DFT results

| formula | method | preferred charge state when the Fermi level lies at the middle of the band gap [e] |
|---|---|---|
| Cr substituting for Se in free-standing monolayer 2H-WSe₂ | r²SCAN+rVV10 | 0.00 |
| vanadium on W's site beside C on S's site in free-standing monolayer 2H-WS2 | r²SCAN+rVV10 | -1 |